Calculated properties

Within r²SCAN, calcium diselenite (CaSe2O5) (Pbcn) is found to have an occupation n_4p per Se atom of 2.1, a centre of gravity of the occupied Se 4p states with respect to the top of the valence band of -4.62 eV, an occupation n_2p per O atom of 4.9 and a centre of gravity of the occupied O 2p states with respect to the top of the valence band of -2.47 eV.
Within r²SCAN+U, BiMgCo3O8 (R-3m) is found to have a Mg quadrupolar coupling magnitude of 0.371 MHz, a highest nuclear quadrupole resonance frequency of magnesium of 0.111 MHz, a principal component of the electric field gradient at the cobalt site of -8.65 ×10²¹ V/m², a quadrupole asymmetry parameter for cobalt of 0.02, a Co quadrupolar coupling magnitude of 87.9 MHz and a highest nuclear quadrupole resonance frequency of cobalt of 18.8 MHz.